Computed values

Within DFT-r2SCAN, an In atom (bonded to 5 O; 3.75 Å from the defect) at interstitial H (charge -1; as a hydroxyl; nearest metals Zn at 2.3 Å, In at 2.6 Å, Ga at 2.7 Å, In at 2.8 Å and Ga at 2.8 Å) in amorphous phase of In-Ga-Zn-O with 1:1:4 cation stoichiometry (remark: not checked against measurements; a learned potential made the glass; it may ionize in a larger cell; metals trap two of the electrons, and in HSE06 such forms are almost never as stable as charge +1; without the cell's charged background, about 0.2 eV higher per unit of positive charge; with the core hole its sign may differ) is found to have an initial-state In 1s core-level binding energy shift relative to the In average in the defect-free film of 0.06 eV and an initial-state indium 1s core-electron binding energy minus that of the same atom without the defect of 0.04 eV. Within DFT-r2SCAN, Al–vacancy pair on the Au sublattice in AuAl2 (Fm-3m) (remark: not checked against measurements) is found to have a ΔV_m of 4.1 Å^3, a harmonic transition state theory (hTST) attempt frequency of 5.7 THz and a magnitude of the unstable-mode frequency at the saddle point of 2.3 THz. One Ne atom in organosilicate glass (SiCOH) with CH3/Si = 2/3 (Si27C18O45H54 model) (at the bottleneck of one simulation cell, centered 1.65 Å from the nearest atom of the unperturbed glass, shortest guest–host contact Ne···H 2.28 Å) was studied in r2SCAN+rVV10 (remark: the glass is a bond-switching model; the top is approximate, as no saddle converged), where its site-to-site jump distance across the barrier equals 2.7 angstrom, its maximum net displacement of a glass atom in the jump over the barrier equals 0.7 angstrom, its E_m of that single hop from its higher-energy site (coarser settings) equals 0.00 eV and its saddle-point energy of that single hop relative to its lower-energy endpoint (lower-precision settings) equals 0.11 eV. Ir on Al's site in alpha-Al2O3 (R-3c) (net spin 1 μB at charge -3 and 0 μB at charge -4) was studied in HISS (remark: one charge is never the lowest (negative U); an unsure charge correction; one vibration describes it poorly; such values missed their lab check), where its Huang–Rhys factor in charge state -3, starting from the geometry of charge state -4 equals 57, its effective vibrational energy ħΩ of the charge -3 state along the -3/-4 configuration coordinate equals 31 meV, its Huang–Rhys factor in charge state -4, starting from the geometry of charge state -3 equals 41, its effective vibrational energy ħΩ of the charge -4 state along the -3/-4 configuration coordinate equals 42 meV and its emission FWHM at 0 K for hole capture in charge state -4 equals 0.53 eV. Cl at an interstitial site in amorphous In-Zn oxide (In:Zn = 1:1 at. ratio) (three-coordinate chloride site when q = -1, r(Zn–Cl) = 2.33, 2.61 and 2.72 Å, E_C − E_F = 0, ½Cl2 reference state) was studied in HSE06 (relaxed in HSE06) (remark: a learned potential made the glass; not checked against measurements; one site in one model), where its E_f (q = -1) equals -0.34 eV. The reaction OH(surface) + 1/2 F2(g) → F(surface) + 1/2 O2(g) + 1/2 H2(g) on α-cristobalite SiO2(101) (4.9 single silanols nm⁻²) following replacement of 3.7 OH nm⁻² by F (1.63 nm² slab cell) was studied in r2SCAN+rVV10 (remark: not checked against measurements), where its mean ΔE_rxn from zero up to this coverage equals -0.67 eV. Within PBE0-D3(BJ), the gas-phase reaction Hf(iPr)Cl3 → HfCl3 + iPr (remark: not checked against measurements) is found to have a bond dissociation enthalpy, ΔH_298 of 276.0 kJ/mol and a ΔrS(298 K, 1 bar) of 178 J/(mol K). Within r2SCAN+rVV10, monoclinic P21/c HfO2 with 9.38% cation-site Be doping and 4.69% of O sites vacant for charge compensation (fully relaxed, single Hf29Be3O61 SQS) (remark: not checked against measurements) is found to have a shortest pseudocubic lattice parameter of 5.099 angstrom, an intermediate axis length of the pseudocubic unit cell of 5.144 angstrom and a largest of the three pseudocubic cell lengths of 5.277 angstrom. Within r2SCAN with semicore states, an O atom (bonded to 2 In and 2 Ga at 1.90 to 2.37 Å) in non-crystalline In-Ga oxide of metal composition In:Ga = 1:1 (melt-quench model no. 4, without defects) (remark: such values missed their lab check; a learned potential made the glass) is found to have a ¹⁷O NMR quadrupolar coupling parameter C_Q of 2.61 MHz. CuAu3 (Pm-3m) was studied in DFT-PBEsol (remark: not checked against measurements), where its e-ph coupling constant equals 0.192, its transport electron-phonon coupling constant λ_tr equals 0.209 and its logarithmic average phonon frequency ω_log equals 8.84 meV. tetragonal (P42/nmc) Hf0.5Zr0.5O2:Sm with Sm at a cation-site fraction of 6.25% and compensating V_O at an O-site fraction of 1.56% (fully relaxed, single Hf15Zr15Sm2O63 SQS) was studied in HSE06 on r2SCAN+rVV10 geometries (remark: not checked against measurements; the tetragonal cell is distorted, and is tetragonal only on average; 4f levels left out), where its shift of the highest occupied level from its position in the polar Pca2_1 phase, using anion alignment equals -0.08 eV and its conduction band minimum relative to that of the polar Pca21 phase (aligned at the anions) equals 0.72 eV. the Si_Al substitution in the TaN(001)/amorphous Al2O3/TaN(001) sandwich containing 4.8 extra O per nm² (at interface 1, 2.9 Å from the electrode's outer plane, bonded to 4 O, 8.0×10¹³ per cm²) was studied in LAK (remark: one site in one model; includes a wider rearrangement of the stack; not checked against measurements), where its formation energy at the electrode's Fermi level (against Si and fcc Al) equals 1.65 eV. Within DFT-r2SCAN, an In atom (neighbours O at 2.07, 2.09, 2.15, 2.34 and 2.36 Å; H at 2.18 Å; nearest metal Zn at 3.11 Å; 2.18 Å from the defect) at interstitial H (charge 0; as H on metal; nearest metals Zn at 1.8 Å, Zn at 2.0 Å, In at 2.2 Å, Zn at 3.1 Å and Zn at 3.1 Å) in non-crystalline In-Zn oxide of metal composition In:Zn = 1:2 (remark: a learned potential made the glass; the structure isn't a minimum in HSE06; this method's Ga and In couplings were 30 to 70% too small in two measured radicals; the isotropic part lacks core polarization; this form is never the stable one in HSE06) is found to have an a_iso(¹¹⁵In) of -181 MHz, a principal hyperfine parameter A_ii of ¹¹⁵In (smallest in magnitude) of -172 MHz, an intermediate-magnitude principal value of the ¹¹⁵In hyperfine tensor of -184 MHz and a ¹¹⁵In hyperfine interaction along the principal axis of strongest coupling of -187 MHz. the surface reaction CHCOH_ads → CCOH_ads + H_ads on single-crystal Rh(211) was studied in rev-vdW-DF2 (remark: this method missed its lab check), where its activation barrier relative to the adsorbed reactant equals 0.36 eV and its E_TS − E(gas-phase reactant) equals -3.45 eV. Within rev-vdW-DF2, a 2-atom Mo cluster on bare Si(100), with buckled dimers (p(2×2)) (lowest form found, unreacted with the surface) (remark: the same calculation in r2SCAN+rVV10 missed its lab check; may include a change of the surface itself; rests on an intact structure that is metastable against reacting with the surface) is found to have an energy per atom to break the cluster up completely into isolated adatoms on the surface of 0.12 eV, a ΔE for detaching one adatom to infinite separation on the surface of 0.24 eV, a formation energy per metal atom (reference: bulk metal) of 1.66 eV and a per-atom atomisation energy of the adsorbed cluster into gas-phase atoms, leaving the clean slab of 5.10 eV. oxygen vacancy with 2 incorporated hydrogen atoms near the interface of amorphous HfO2 on amorphous In3GaZn2O8 (z = 0.5 Å into amorphous In3GaZn2O8, with z = 0 at interface 1) was studied in HISS (remark: one site in one model; a lower structure may be missing; not checked against measurements), where its E_B (positive = exothermic binding) from 2 atomic H, same charge +2 on both sides of the reaction equals 5.79 eV. Within DFT-r2SCAN, the Mo interstitial (Mo_{i}) in ordered PbZr0.5Ti0.5O3 (R3m) (remark: this charge state isn't settled) is found to have a molybdenum Bader net charge at a total defect charge of +6 of 2.55 e, a molybdenum Bader net charge at a total defect charge of +5 of 2.28 e, a molybdenum Bader net charge at a total defect charge of +4 of 1.94 e, a molybdenum Bader net charge at a total defect charge of +3 of 1.62 e, a molybdenum Bader net charge at a total defect charge of +2 of 1.41 e and a molybdenum Bader net charge at a total defect charge of +1 of 1.16 e. the surface step Ti(C2H5)Br3* + H* ⟶ TiBr3* + C2H6* on Al3Ti(110) terminated by Al was studied in harmonic transition-state theory on optB88-vdW//rev-vdW-DF2 (remark: the same calculation in rev-vdW-DF2 missed its lab check on barriers), where its log10 of the forward rate constant in site⁻¹ s⁻¹ at 200 °C and unit coverages equals 4.8, its log10 of the forward rate constant in site⁻¹ s⁻¹ at 300 °C and unit coverages equals 6.4 and its log10 of the forward rate constant in site⁻¹ s⁻¹ at 400 °C and unit coverages equals 7.5. Within rev-vdW-DF2, the reaction HCOOH* → COOH* + H* on Mo(110) precovered with 10.7 O per nm² (1.12 nm² cell) (remark: this method missed its lab check on clean surfaces' barriers; the layer rearranges into a lower form than its reference; the layer has a lower arrangement that the search missed; the barrier may be far too high, as the path may not begin at the reactant's lowest pose; counts from the reactant's rearranged layer; the top may be too high, as its layer is in a higher form than the reactant's) is found to have an activation barrier relative to the adsorbed reactant of 0.71 eV and a transition-state energy relative to the separately adsorbed products of 1.38 eV. Within B2GP-PLYP-D3(BJ)//ωB97X-D3(BJ), dissociative electron attachment to gas-phase BO(OH) producing BO⁻ and OH (remark: not checked against measurements) is found to have a thermochemical reaction threshold ΔE(0 K) of 3.64 eV. the F-43m GaAs host with zinc incorporated at 1.56% of the gallium lattice positions (3.4×10²⁰ cm⁻³) (periodically doped with neutral impurities, r2SCAN cell parameters from before doping, excluding SOC) was studied in LAK on r2SCAN geometries (remark: the same calculation in HSE06 missed its lab check), where its blue shift of the absorption edge equals 0.253 eV, its free-hole optical mass m_opt equals 0.419 m0 and its unscreened plasma frequency equals 1.06 eV. Within r2SCAN on r2SCAN+rVV10 geometries, wurtzite AlN with As replacing N at the 180° domain wall on (10-10) (IDB* zigzag wall, q = 0, 185 Å² of wall per defect) (remark: not checked against measurements; a deeper place may be missing) is found to have a binding energy of the defect to the domain wall, positive for attraction of 0.049 eV. An O atom (bonded to 1 In, 1 Ga and 2 Zn at 1.89 to 2.42 Å) in underdense amorphous InGaZnO4 of density 5.53 g/cm³ (melt-quench model no. 1, without defects) was studied in HSE06 on r2SCAN geometries (remark: such values missed their lab check; a learned potential made the glass), where its ¹⁷O NMR quadrupolar coupling parameter C_Q equals -3.23 MHz. the gas-phase dissociative electron attachment e⁻ + TiEtCl3 → TiCl3⁻ + C2H5 was studied in ωB97M-V//ωB97X-D3(BJ) (remark: not checked against measurements; unsure, as CCSD(T) disagrees), where its thermochemical reaction threshold ΔE(0 K) equals -0.19 eV. The complex formed by a Si dopant on an Al site and a N vacancy (Si_{Al}–V_{N}) in AlN (lowest formation energy configuration for each q) was studied in DFT-HSE06 (remark: not checked against measurements), where its change in defect formation energy at -1.5% volumetric strain under hydrostatic deformation, charge state -1, Fermi level at the VBM equals -25 meV, its change in defect formation energy at +1.5% volumetric strain under hydrostatic deformation, charge state -1, Fermi level at the VBM equals 13 meV, its change in defect formation energy at -2% biaxial strain in the (001) plane for charge state -1, with the Fermi level at the VBM equals -234 meV, its change in defect formation energy at +2% biaxial strain in the (001) plane for charge state -1, with the Fermi level at the VBM equals 103 meV, its E_form(ε = -1%) − E_form(ε = 0), uniaxial σ ∥ [100], q = -1, E_F = E_V, lowest-energy orientation equals -55 meV and its E_form(ε = +1%) − E_form(ε = 0), uniaxial σ ∥ [100], q = -1, E_F = E_V, lowest-energy orientation equals -19 meV. The reaction C4H9* + H2 → C4H10 + H* at a full inhibitor layer of butanethiol (bound by BuSH → C4H9* + S* + ½ H2; 2.7 per nm²) on clean W(110) (in-plane cell area 1.48 nm²) was studied in RPBE//r2SCAN+rVV10 (remark: r2SCAN+rVV10 missed its lab check on layers' densities and losses; a higher saddle may lie on the way), where its barrier height measured from the adsorbed state equals 0.11 eV, its energy of the transition state with respect to the separated reactants equals 0.16 eV and its highest barrier measured from an on-path minimum equals 0.95 eV. a vdW heterostructure of one WSe2 layer atop two MoSe2 layers stacked AbA BaB AbA (stacking notation starts at the bottom, capitals mark anions, common in-plane lattice imposed on the layers) was studied in optB86b-vdW (remark: not checked against measurements), where its VBM relative to the vacuum level above equals -5.184 eV and its CBM vs. vacuum (top surface) equals -4.141 eV. Within DFT-HSE06, a Sr vacancy (V_{Sr}) in tetragonal SrTiO3 (I4/mcm) (charge -1, spin 1/2, about C1 symmetry, nucleus: Sr with 12 O at 2.55 to 3.03 Å, 3.03 Å from the atom with the most spin) (remark: this charge is never the stable one; some of the distortion may be the host's own) is found to have a C_Q(⁸⁷Sr) of 4.49 MHz, an electric field gradient asymmetry parameter of 0.21, a Voronoi atomic spin population ρ of -0.002 electrons, a s-orbital spin population in the atom's PAW sphere of -0.002 electrons and a d-orbital spin population in the atom's PAW sphere of -0.002 electrons. Within ωB97M-V/SMD//B3LYP-D4 with 12 explicit outer waters, the water-solvated [MoO2Cl(OH)(H2O)2] complex (oct., spin mult. 1) is found to have a total IAO charge on the outer water molecules of 0.28 e. a single oxygen vacancy with an added NH unit near the amorphous Al2O3/amorphous InGaZnO4 heterointerface (z = 0.2 Å into amorphous InGaZnO4, with z = 0 at interface 1) was studied in HISS (remark: one site in one model; a lower structure may be missing; the passivant doesn't stay bonded at the defect; includes a wider rearrangement of the stack; not checked against measurements), where its reaction energy of passivation referenced to N2 and H2 molecules (exothermic < 0), Fermi level at amorphous InGaZnO4 mid-gap equals 0.07 eV and its energy change on passivating with NH3 and liberating H2 (negative if exothermic), E_F at mid-gap of amorphous InGaZnO4 equals 1.30 eV. a freestanding (100)-oriented nonpolar Pbcn Hf0.5Zr0.5O2 thin film with a thickness of 4 cation layers (indexed with a = 4.9 Å, b = 5.7 Å, c = 5.2 Å, alternating Hf/Zr layers, no adsorbates) was studied in r2SCAN+rVV10 (remark: not checked against measurements), where its surface stress along the 5.21 Å cell edge (tensile positive) equals -3.64 N/m, its surface stress perpendicular to the 5.21 Å cell edge (tensile positive) equals -0.61 N/m and its magnitude of the surface shear stress along the 5.21 Å cell edge equals 0.18 N/m. wurtzite Al0.75Sc0.25N co-doped with Hf on 4.17% of cation sites and C on 4.17% of anion sites (fully relaxed, single Al34Sc12Hf2C2N46 SQS) was studied in DFT-r2SCAN, where its longitudinal acoustic velocity along c (open circuit) equals 8.62 km/s.